Calculated properties

SevenNet-l3i5 (machine-learned potential) predicts that the Cd_Al defect in GaAlAsSb [P3m1] (1/9 substitution) has a substitution energy E_sub of 0.52 eV.